Calculated properties

## stannite-type copper zinc silicon selenide
PBEsol results
formation enthalpy: -0.38 eV per atom

## YSc2GaC (P4/mmm)
AM05 results
formation enthalpy: -0.60 eV per atom

## tetragonal In₃Cu₃SiSe₈ (P4̄, tetragonal)
r²SCAN results
formation enthalpy: -0.54 eV per atom

## hexagonal Ir₃NaB (P6/mmm, hexagonal)
r2SCAN+SOC results
formation enthalpy: -0.02 eV per atom